{"formula": "MgHg2ZnSe4", "sg": "Ama2", "xc": "DFT-PBEsol", "remark": "doubtful: the gap is so narrow that the bands may be inverted", "electron effective mass [electron masses]": 0.04}
{"formula": "CuFeBr2I2", "sg": "P1", "case": "under biaxial strain of +2% in the (001) plane, other dimensions fixed", "xc": "r²SCAN+rVV10", "electron effective mass [electron masses]": 4.91}
{"formula": "Pb2Hf2ZrO8", "sg": "C2/m", "case": "at 20 GPa", "xc": "MGGAC", "remark": "doubtful", "electron effective mass [electron masses]": 1.18}
{"formula": "Ca3Al3Sn2SbO14", "sg": "P321", "xc": "DFT-r2SCAN", "electron effective mass [electron masses]": 0.43}
{"formula": "Pb2H2Cl4", "sg": "P21/c", "xc": "OFR2", "electron effective mass [electron masses]": 0.94}
{"formula": "C4S6", "sg": "P21/c", "case": "-1% equibiaxial strain in (010)", "xc": "rVV10", "remark": "doubtful", "electron effective mass [electron masses]": 1.66}
{"formula": "Hg3Bi2S2Cl8", "sg": "C2/m", "case": "under biaxial strain of +1.6% in the (100) plane, other dimensions fixed", "xc": "DFT (LDA)", "electron effective mass [electron masses]": 1.18}
{"formula": "silver indium selenide (AgInSe2)", "sg": "P42/m", "case": "+1% [100] uniaxial strain, lateral dimensions fixed", "xc": "LAK", "electron effective mass [electron masses]": 0.42}